Q: What does r²SCAN give for an O atom (bonded to 2 In and 2 Zn at 2.02 to 2.34 Å) in amorphous indium-zinc oxide (1:1 In:Zn) (undefected host, quenched structure no. 3) (remark: such values missed their lab check; a learned potential made the glass)?
A: The ¹⁷O quadrupole coupling constant (C_Q) is -2.65 MHz and the quadrupolar asymmetry parameter ηQ is 0.85.

Q: What does LAK on r²SCAN geometries give for an O atom (bonded to 3 In and 1 Zn; to 2 In and 1 Zn without the defect; 2.52 Å from the defect) at an O vacancy holding one H (charge -1; as H on metal; the missing O was bonded to 3 In and 1 Zn; nearest metals In at 2.0 Å, In at 2.1 Å, Zn at 2.3 Å, In at 2.5 Å and Zn at 3.3 Å) in In-Ga-Zn oxide (amorphous, 2:1:1 metal atomic ratio) (remark: such values missed their lab check; a learned potential made the glass; it may ionize in a larger cell; metals trap two of the electrons, and in HSE06 such forms are almost never as stable as charge +1; includes a lasting rearrangement of the glass)?
A: The ¹⁷O quadrupole coupling constant (C_Q) is -2.00 MHz.

Q: What does HSE06 on r²SCAN geometries give for an O atom (bonded to 3 In and 1 Ga; 2.83 Å from the defect) at an O vacancy (charge 0; the missing O was bonded to 2 In and 1 Ga; nearest metals Ga at 1.6 Å, In at 1.7 Å, In at 2.5 Å, In at 3.5 Å and In at 3.5 Å) in amorphous phase of InGaZnO₄ (270 K/ps quench) (remark: such values missed their lab check; a learned potential made the glass)?
A: The ¹⁷O quadrupole coupling constant (C_Q) is -3.08 MHz.

Task: estimate the LAK on r²SCAN geometries result for an O atom (bonded to 2 In and 1 Ga; 3.53 Å from the defect) at interstitial H (charge +1; as a hydroxyl; nearest metals Zn at 2.4 Å, Ga at 2.4 Å, In at 2.7 Å, Zn at 3.1 Å and In at 3.1 Å) in In-Ga-Zn oxide (amorphous, 1:3:2 metal atomic ratio) (remark: such values missed their lab check; a learned potential made the glass).
Answer: ¹⁷O quadrupole coupling constant (C_Q) 4.76 MHz

Q: What does r²SCAN give for an O atom (bonded to 2 In and 2 Ga; 3.76 Å from the defect) at an O vacancy holding one H (charge +1; as H on metal; the missing O was bonded to 1 In and 3 Zn; nearest metals In at 2.0 Å, Zn at 2.1 Å, Zn at 2.2 Å, Zn at 2.7 Å and Zn at 3.2 Å) in In-Ga-Zn oxide (amorphous, 3:1:1 metal atomic ratio) (remark: such values missed their lab check; a learned potential made the glass)?
A: The ¹⁷O quadrupole coupling constant (C_Q) is 3.65 MHz and the quadrupolar asymmetry parameter ηQ is 0.23.

Q: What does LAK on r²SCAN geometries give for an O atom (bonded to 1 In and 3 Zn; 3.83 Å from the defect) at interstitial H (charge +1; as a hydroxyl; nearest metals Zn at 2.2 Å, Zn at 2.3 Å, In at 2.7 Å, In at 2.8 Å and Zn at 2.9 Å) in amorphous indium-zinc oxide (1:3 In:Zn) (remark: such values missed their lab check; a learned potential made the glass)?
A: The ¹⁷O quadrupole coupling constant (C_Q) is 2.25 MHz.

Q: What does HSE06 on r²SCAN geometries give for an O atom (bonded to 2 In, 1 Ga and 1 Zn; 3.18 Å from the defect) at an O vacancy holding one H (charge +1; as H on metal; the missing O was bonded to 2 In and 1 Ga; nearest metals In at 2.0 Å, In at 2.4 Å, Ga at 2.4 Å, Ga at 3.2 Å and Zn at 3.5 Å) in In-Ga-Zn oxide (amorphous, 3:1:2 metal atomic ratio) (remark: such values missed their lab check; a learned potential made the glass)?
A: The ¹⁷O quadrupole coupling constant (C_Q) is 3.53 MHz.

Q: What does LAK on r²SCAN geometries give for an O atom (neighbours Ga at 1.83 Å (which has 4 O), Ga at 1.85 Å (4 O), Ga at 1.95 Å (5 O); 2.42 Å from the defect) at an O vacancy holding one H (charge +1; as H on metal; the missing O was bonded to 2 In and 2 Ga; nearest metals In at 2.0 Å, Ga at 2.3 Å, In at 2.3 Å, Ga at 2.4 Å and In at 2.9 Å) in In-Ga-Zn oxide (amorphous, 3:2:1 metal atomic ratio) (remark: such values missed their lab check; a learned potential made the glass)?
A: The ¹⁷O quadrupole coupling constant (C_Q) is 5.34 MHz and the quadrupolar asymmetry parameter ηQ is 0.42.